Computed values

gas-phase EI fragmentation pathway GeF(NH2) + e⁻ → Ge(NH2) + F⁺ + 2e⁻ / r²SCAN-D4//ωB97X-D3(BJ) (remark: not checked against measurements) / thermodynamic threshold (T = 0 K): 23.01 eV
gas-phase DI process e⁻ + In(NH2)3 → 2e⁻ + In(NH2)2⁺ + NH2 / ωB97M-V//ωB97X-D3(BJ) (remark: not checked against measurements) / thermodynamic threshold (T = 0 K): 9.71 eV